First-principles data

the reaction AlHCl* → AlH* + Cl* on Ru(0001)
functional: optB88-vdW//rev-vdW-DF2
remark: the same calculation in rev-vdW-DF2 missed its lab check
activation barrier from the adsorbed reactant: 0.68 eV

elementary step N2H4* → NH2NH* + H* on Br-covered Mo(110) with 3.6 preadsorbed Br atoms per nm², 1.12 nm² surface supercell
functional: RPBE//rev-vdW-DF2
activation barrier from the adsorbed reactant: 0.68 eV
reverse activation barrier from the separately adsorbed products: 1.57 eV
energy of the transition state less that on the clean surface, both relative to the gas: 0.07 eV

dissociation of adsorbed CH3CHNHCH3 into adsorbed CH3CNHCH3 and H on Rh(111)
functional: RPBE//rev-vdW-DF2
activation barrier from the adsorbed reactant: 0.63 eV